r²SCAN+rVV10 gives La$_{4}$SiTe$_{2}$S (space group P2/m, monoclinic) a number of electrons in occupied 5d states per La atom of 2.1, a mean energy of the filled lanthanum 5d states measured from the Fermi level of -2.75 eV, a number of electrons in occupied 4f states per La atom of 0.2, a mean energy of the filled lanthanum 4f states measured from the Fermi level of -2.10 eV, a number of electrons in occupied 3p states per Si atom of 3.0 and a mean energy of the filled silicon 3p states measured from the Fermi level of -1.47 eV.

r²SCAN predicts that beta-BiF$_{3}$ has a number of electrons in occupied 6s states per Bi atom of 1.9, a bismuth 6s band centre (filled states only, valence band top at zero) of -6.90 eV, a number of electrons in occupied 6p states per Bi atom of 0.9, a bismuth 6p band centre (filled states only, valence band top at zero) of -3.70 eV, a number of electrons in occupied 2p states per F atom of 5.6 and a fluorine 2p band centre (filled states only, valence band top at zero) of -2.32 eV.

r²SCAN+U predicts that NiAmAtO$_{6}$ (space group P312, trigonal) has a number of electrons in occupied 6p states per At atom of 1.9, a mean energy of the filled astatine 6p states measured from the Fermi level of -6.18 eV, a number of electrons in occupied 2p states per O atom of 4.8 and a mean energy of the filled oxygen 2p states measured from the Fermi level of -3.06 eV.

r²SCAN gives the Sc-Zr-Bi compound Sc$_{5}$Zr$_{5}$Bi$_{6}$ (space group Amm2, orthorhombic) a number of electrons in occupied 3d states per Sc atom of 1.9, a mean energy of the filled scandium 3d states measured from the Fermi level of -1.58 eV, a number of electrons in occupied 4d states per Zr atom of 3.3, a mean energy of the filled zirconium 4d states measured from the Fermi level of -1.84 eV, a number of electrons in occupied 6s states per Bi atom of 1.6 and a mean energy of the filled bismuth 6s states measured from the Fermi level of -11.85 eV.

r²SCAN+rVV10 gives C$_{8}$H$_{5}$Br$_{3}$FNO (space group P-1, triclinic) a number of electrons in occupied 2p states per N atom of 3.6, a nitrogen 2p band centre (filled states only, valence band top at zero) of -6.23 eV, a number of electrons in occupied 4p states per Br atom of 4.9, a bromine 4p band centre (filled states only, valence band top at zero) of -2.58 eV, a number of electrons in occupied 2p states per F atom of 5.2 and a fluorine 2p band centre (filled states only, valence band top at zero) of -6.03 eV.

r²SCAN predicts that strontium palladium bismuth antimonide (Sr$_{2}$Pd$_{4}$BiSb$_{3}$) (space group P-4m2, tetragonal) has a number of electrons in occupied 5s states per Sb atom of 1.7, a mean energy of the filled antimony 5s states measured from the Fermi level of -9.70 eV, a number of electrons in occupied 5p states per Sb atom of 3.8 and a mean energy of the filled antimony 5p states measured from the Fermi level of -3.18 eV.

r²SCAN predicts that platinum boride (Pt$_{4}$B$_{3}$) (space group C2/c, monoclinic) has a number of electrons in occupied 5d states per Pt atom of 8.7, a mean energy of the filled platinum 5d states measured from the Fermi level of -4.49 eV, a number of electrons in occupied 2p states per B atom of 2.4 and a mean energy of the filled boron 2p states measured from the Fermi level of -5.35 eV.

r²SCAN gives Ba3Pt8Au (space group R3m) a number of electrons in occupied 5p states per Ba atom of 6.0, a mean energy of the filled barium 5p states measured from the Fermi level of -12.80 eV, a number of electrons in occupied 5d states per Pt atom of 9.1, a mean energy of the filled platinum 5d states measured from the Fermi level of -2.71 eV, a number of electrons in occupied 5d states per Au atom of 9.8 and a mean energy of the filled gold 5d states measured from the Fermi level of -3.26 eV.

r²SCAN+rVV10 predicts that C10H22O4 (space group P21/c) has a number of electrons in occupied 2p states per C atom of 2.9, a carbon 2p band centre (filled states only, valence band top at zero) of -4.21 eV, a number of electrons in occupied 1s states per H atom of 0.7, a hydrogen 1s band centre (filled states only, valence band top at zero) of -4.56 eV, a number of electrons in occupied 2p states per O atom of 4.7 and an oxygen 2p band centre (filled states only, valence band top at zero) of -3.59 eV.

r²SCAN predicts that the Cs-Cd-Sn compound Cs$_{2}$CdSn (space group Cmcm, orthorhombic) has a number of electrons in occupied 5p states per Cs atom of 6.0, a cesium 5p band centre (filled states only, valence band top at zero) of -10.24 eV, a number of electrons in occupied 4d states per Cd atom of 10, a cadmium 4d band centre (filled states only, valence band top at zero) of -8.86 eV, a number of electrons in occupied 5s states per Sn atom of 1.7 and a tin 5s band centre (filled states only, valence band top at zero) of -6.27 eV.

r²SCAN+rVV10 predicts that C$_{8}$H$_{14}$N$_{4}$O$_{4}$ (space group P-1, triclinic) has a number of electrons in occupied 2p states per N atom of 3.7 and a nitrogen 2p band centre (filled states only, valence band top at zero) of -5.70 eV.

r²SCAN+rVV10 predicts that C4H13N3NiO6V2 (space group P-1) has a number of electrons in occupied 2p states per N atom of 4.0, a nitrogen 2p band centre (filled states only, valence band top at zero) of -5.78 eV, a number of electrons in occupied 1s states per H atom of 0.6, a hydrogen 1s band centre (filled states only, valence band top at zero) of -6.35 eV, a number of electrons in occupied 3d states per Ni atom of 8.3 and a nickel 3d band centre (filled states only, valence band top at zero) of -1.59 eV.

r²SCAN+rVV10 gives As$_{5}$Te$_{7}$I (space group Cm, monoclinic) a number of electrons in occupied 4s states per As atom of 1.9, an arsenic 4s band centre (filled states only, valence band top at zero) of -10.80 eV, a number of electrons in occupied 4p states per As atom of 3.0, a number of electrons in occupied 5s states per Te atom of 1.9, a tellurium 5s band centre (filled states only, valence band top at zero) of -11.08 eV and a number of electrons in occupied 5p states per Te atom of 4.1.

r²SCAN gives La3Pd2In3 (space group P-62m) a number of electrons in occupied 5s states per In atom of 1.2, a mean energy of the filled indium 5s states measured from the Fermi level of -5.27 eV, a number of electrons in occupied 5p states per In atom of 2.0 and a mean energy of the filled indium 5p states measured from the Fermi level of -1.77 eV.

r²SCAN gives ScNb3Fe8 (space group R3m) a number of electrons in occupied 3d states per Sc atom of 1.9, a mean energy of the filled scandium 3d states measured from the Fermi level of -2.13 eV, a number of electrons in occupied 4d states per Nb atom of 4.4, a mean energy of the filled niobium 4d states measured from the Fermi level of -2.29 eV, a number of electrons in occupied 3d states per Fe atom of 6.7 and a mean energy of the filled iron 3d states measured from the Fermi level of -2.60 eV.

r²SCAN predicts that the Ba-Rh-Pd-Zn compound Ba$_{2}$RhPdZn$_{6}$ (space group Fm-3m, cubic) has a number of electrons in occupied 3d states per Zn atom of 10 and a mean energy of the filled zinc 3d states measured from the Fermi level of -7.17 eV.